According to transition-state theory on rev-vdW-DF2//r²SCAN+rVV10 (no better than guessing on published processes), the initial uptake of tricarbonyl(trimethylenemethane)ruthenium after the inhibitor methanethiol (100 Pa; a full layer wherever it stays) on clean TiN(100) versus NH₂/NH-terminated amorphous Si₃N₄ (4.3 and 4.3 nm⁻², respectively) (precursor at 10 Pa) (remark: this method missed its lab check on sticking probabilities; first steps on ideal surfaces, not a film's selectivity; one patch of a glass that a learned potential made; the limits are for a further step that takes 1 s or no time; the slab has a lower form; this approach missed its lab check on selectivity; uptake on TiN(100) is rough) has a lower bound of log10 of the TiN(100)-to-Si₃N₄ uptake-rate ratio at 150 °C of -15.4, a lower bound of log10 of the TiN(100)-to-Si₃N₄ uptake-rate ratio at 250 °C of -12.8, a lower bound of log10 of the TiN(100)-to-Si₃N₄ uptake-rate ratio at 350 °C of -11.0, an upper limit of the base-10 logarithm of the uptake rate on TiN(100) relative to Si₃N₄ at 150 °C of -7.1, an upper limit of the base-10 logarithm of the uptake rate on TiN(100) relative to Si₃N₄ at 250 °C of -4.8 and an upper limit of the base-10 logarithm of the uptake rate on TiN(100) relative to Si₃N₄ at 350 °C of -4.4.